Formula & Symmetry & System & Functional & Result & experiment \\
\hline
B1 BaSe & - & under uniaxial strain of +3.6% in the [111] direction & GGA-PBEsol & calculated direct gap E$_{g}$,dir 2.000 eV & unstrained BaSe (NaCl structure, Fm-3m): smallest direct gap = 3.66 eV (2 K, at X) \\
InGa$_{3}$Se$_{2}$S$_{2}$ & P3m1, trigonal & under uniaxial strain of +1.5% in the [1$\bar{1}$00] direction & r2SCAN+D4 & mean atomic volume 24.6 Å³/atom & - \\